## Co(CH2CHCH2)(CO)2 adsorbed on Si-terminated CoSi2(111)
r2SCAN+rVV10//rev-vdW-DF2 results
remark: the same calculation in rev-vdW-DF2 missed its lab check; some starts fell apart, so it may be short-lived
formation energy (against Co(s), CH4(g), H2O(g) and H2(g)): 6.32 eV

## pseudomorphic iridium on a bare WC (0001) surface terminated by tungsten
PBEsol results
remark: the same calculation in r2SCAN+rVV10 missed its lab check on wetting
energy per atom to add monolayer 1 from the unstrained bulk metal (negative if it wets): -0.82 eV
energy per atom to add monolayer 2 from the unstrained bulk metal: 0.70 eV
energy per atom to add monolayer 3 from the unstrained bulk metal: 0.24 eV
change in surface energy from the first monolayer, against the bulk metal: -1.80 J/m²
binding energy per atom of the first monolayer against free atoms (positive if bound): 9.20 eV

## surface of dried amorphous SiO2, with exposed Si atoms under strain and 1.4 free OH per square nanometre, C atom (in C3H6O; bonded to 3 H and C; 0.2 Å above the adsorbate-free surface's top heavy atom) of reacted acetone (inserted into a surface Si-O bond), surface coverage 0.69 nm⁻²
HSE06 ΔSCF on r2SCAN+rVV10 geometries results
remark: its lab check passed, but had no case like this; one small patch, and a learned potential made the glass; the surface is metastable, as it has a lower form; other products may be lower
core-level C 1s binding energy (from the vacuum level of the adsorbate-free surface, calibrated to one measured line): 290.57 eV

## Al-doped polar orthorhombic HfO2 (Pca2₁) with Al on 12.5% of cation sites and charge-compensating vacancies on 3.12% of O sites, ε_biax = +2%, (001) film, one Hf28Al4O62 SQS, monodomain, axes: 1 long, 3 along P (P = 0 in fluorite)
PBEsol results
remark: not checked against measurements; a more distorted form of the stress-free polar phase is lower
elastic constant C44: 75 GPa
elastic constant C55: 17 GPa
elastic constant C66: 65 GPa